First-principles data

Within HSE06 on r2SCAN geometries, Cu interstitial at a threading edge dislocation in GaN (#186) (Burgers vector 1/3⟨11-20⟩, line along [0001], glide plane (1-100), core structure: 8 ring, one defect per 10.4 Å of line) (remark: not checked against measurements) is found to have a thermodynamically stable defect charge state at the core, midgap Fermi level of 1 e, a ground-state charge of the defect in bulk material away from the dislocation, E_F at the middle of the band gap of 1 e and an ε(+1/-1) − E_VBM,bulk at the core of 2.08 eV.
Within HSE06 on r2SCAN geometries, tungsten interstitial at the 90° Shockley partial in Si (#227) (Burgers vector 1/6⟨112⟩, line along ⟨110⟩, glide plane (111), core structure: glide set, with the single-period reconstruction, one defect per 15.4 Å of line) (remark: not checked against measurements) is found to have a thermodynamically stable defect charge state at the core, midgap Fermi level of 0.00 e, a ground-state charge of the defect in bulk material away from the dislocation, E_F at the middle of the band gap of 0.00 e, an ε(+1/0) − E_VBM,bulk at the core of 0.31 eV and a bulk defect level (+1/0) above E_v of 0.37 eV.
Tin on the silicon sublattice at the C-core 90° Shockley partial dislocation in SiC (#216) (Burgers vector 1/6⟨112⟩, line along ⟨110⟩, glide plane (111), core structure: glide set, with the double-period reconstruction, one defect per 12.3 Å of line) was studied in HSE06 on r2SCAN geometries (remark: not checked against measurements), where its thermodynamically stable defect charge state at the core, midgap Fermi level equals 0.00 e and its ground-state charge of the defect in bulk material away from the dislocation, E_F at the middle of the band gap equals 0.00 e.